Calculated properties

With r²SCAN-L, we obtain for tetragonal As₂S₂Te (No. 139) a density of states within about 0.2 eV of the Fermi energy of 0.339 states/eV per atom. With LDA, we obtain for tetragonal LiHfRh₄Zn₂ (No. 123) a density of states within about 0.2 eV of the Fermi energy of 0.537 states/eV per atom. Calculations on monoclinic PtAg₂Sn₄ (No. 12) with vdW-DF-cx yield a density of states within about 0.2 eV of the Fermi energy of 0.331 states/eV per atom. With LDA, we obtain for an ultrathin sheet of CrTe₂ (chromium ditelluride) a density of states within about 0.2 eV of the Fermi energy of 0.778 states/eV per atom, a spin polarisation of the electronic states near the Fermi level of 74.58 % and a largest local magnetic moment (spin contribution) of 2.275 μB.